Calculated properties

strontium diiodide in #136 / HSE06 hybrid DFT / calculated energy band gap: 4.8 eV
Ti6Pd2Cu2La2Sr13O35 in #8 / HSE06 hybrid DFT / calculated energy band gap: 2.2 eV
CaMgW2O8 (calcium magnesium tungsten oxide) in #12 / HSE06 hybrid DFT / calculated energy band gap: 6.6 eV
Mn2Co2NiSb2 (manganese cobalt nickel antimonide) in #31 / r2SCAN meta-GGA / calculated energy band gap: 0.0 eV